DFT results

compound	theory	net change in energy since the start [eV]
Si: silicon with 2 B and 1 N added, and 2 Si removed, in charge state −1, structure 4bbbc4	PBEsol	-0.37
HfO2: polar orthorhombic HfO2 with 1 O, 1 Si, 1 Y and 1 H added, and 2 Hf removed, in charge state −2, structure 5bd8c5	PBEsol	-0.50